Calculated properties

Pb6SiO8 (P63mc), neutral Li interstitial, 30-atom cell, from the pure elements by optB88-vdW -> defect formation energy -1.84 eV
Pt2Al3 (#164), (10-10) slab, 7.3 Å film by rSCAN (remark: doubtful: it includes the strain energy of another functional's geometry) -> surface energy 1.95 J/m²
ordered MoS0.5Te1.5 (#156), Te_i⁰ defect, 24-atom cell by SCAN (remark: doubtful) -> net spin moment of the cell 0.118 μB, largest spin moment on one atom 0.068 μB
Zr2AlN (P63/mmc) by WC -> density of states within about 0.4 eV of the Fermi level 0.377 states/eV per atom